First-principles data

[r²SCAN] rhombohedral BaGeC in R-3m, No. 166: magnetic moment = 0.00 μ_B/atom
[r²SCAN+rVV10] W13Mo3S31 in R3m: ΔEf = -0.88 eV/atom
[r²SCAN] NdBeB2ON3 in P31c: atomic volume = 9.5 Å³ per atom
[r²SCAN] tetragonal ScZrP2 in I41/amd, No. 141: bulk elastic modulus = 123 GPa
[derived from the study of a defect (r²SCAN, against HSE06's band edges), and from the study of self-trapping (r²SCAN, with the carrier's self-interaction removed)] β-MgMoO4: energy change on substituting a proton for a hole = -1.42 eV
[an optimally tuned hybrid (PBE-based, with a spin-orbit correction)] orthorhombic Ca7Mg2Te4Se5 in Imm2, No. 44: calculated Eg,dir − Eg,fund (OT hybrid functional) = 0.06 eV
[r²SCAN] cubic MnFeSi2 in Fm-3m, No. 225: calculated energy band gap = 0.00 eV
[HSE] Zr4As2O13 in C2: calculated energy band gap = 5.27 eV
[r²SCAN+rVV10] monoclinic CuInSe2 in P2/m, No. 10: weighted surface energy of the Wulff shape = 0.30 J/m2, percentage area of the main crystallographic form in the equilibrium habit = 47 %, flatness of the minimum-surface-energy crystal shape = 1.52, crystal elongation from the Wulff construction = 1.81, Wulff crystal sphericity = 0.78, formation energy ΔEf for a 5 nm crystallite = -0.390 eV/atom
[r²SCAN+rVV10] tetragonal Na2GaAlTe4 in I-42m, No. 121: atomic volume = 28.6 Å³ per atom
[HSE] monoclinic BeGe20Si10N40 in Pm, No. 6: calculated energy band gap = 3.32 eV
[HSE] hexagonal Au3Ta7O19 in P63/m, No. 176: calculated energy band gap = 2.16 eV
[r²SCAN] triclinic GdSn2TaV8O28 in P-1, No. 2: calculated energy band gap = 2.89 eV
[HSE] Sr6Zr2SnO10S2 in P-1: calculated energy band gap = 3.88 eV
[r²SCAN] (210) monoclinic Rb13NaMgGe16 surface in P21/c, No. 14 (remark: may be polar): E_surf = 0.28 J/m2
[r²SCAN] tetragonal LiSc4Al3 in P4/mmm, No. 123, N_{i} center (remark: in a cell of 16 atoms): binding energy for single-N insertion = 3.63 eV, V(host + one N atom) − V(host) = 2.2 Å³